In2Sb2Te3Se3 in Pm by DFT (LDA) (remark: doubtful: it includes the strain energy of another functional's geometry) => energy of mixing from InSbTe3 and InSbSe3 in the R3m structure 17.86 meV/atom
LaPd4Au in Cmmm by DFT-r2SCAN => formation energy -0.65 eV per atom
atokite (Pd3Sn) by PBEsol+DMFT => largest lasting moment of a d shell in the paramagnet 0.000 μB, largest instantaneous moment of a d shell 0.673 μB, mass enhancement of the quasiparticles 1.026
ErCoAg in Imma, on the lattice of ErCoZn by r2SCAN+SOC => net magnetic moment 1.21 μB per atom
YInGa2N4 in I-4, -1.2% biaxial strain in the (001) plane by DFT-HSE06 => calculated band gap 2.52 eV
RuNiGe in P4/nmm by DFT-r2SCAN => density 9.796 g/cm³, mean distance to the nearest neighbour 2.406 Å, lattice constant a 3.575 Å, lattice constant c 6.164 Å, mean distance from the Ru site to its 13 nearest neighbours 2.812 Å
W3VN4 in Pm by r2SCAN+SOC => formation energy -0.40 eV per atom
Ag2HgGeS2Te2 in Fmm2 by DFT-PBEsol (remark: without LO-TO splitting) => highest zone-center phonon frequency 318 cm⁻¹
ordered Ga0.8Al0.2P in I-4 by DFT-HSE06 (remark: without LO-TO splitting) => highest zone-center phonon frequency 438 cm⁻¹
ordered HgS0.5Se0.5 in P-4m2 by r2SCAN-L => volume 28.6 Å³ per atom
Sc2AsSe in R-3m by MACE-MPA-0 (machine-learned potential) => bulk modulus 72 GPa
V2NbMo in P4/mmm, on the lattice of V2NbFe by DFT-r2SCAN => mean distance to the nearest neighbour 2.631 Å, mean distance from the Mo site to its 8 nearest neighbours 2.613 Å
BaCaW2O8 in I-4m2 by DSH => calculated band gap 8.26 eV
MgAgGaSe3 in Cm by GW (G₀W₀@HSE06) => calculated band gap 1.71 eV
ScSbNi2O6 in R3, -1.5% biaxial strain in the (11-20) plane by DFT-PBEsol (remark: not the ground state) => volume 10.5 Å³ per atom
ZrPd3Au2 in Cmmm, +2% biaxial strain in the (001) plane by LAK => density of states within about 0.2 eV of the Fermi level 0.309 states/eV per atom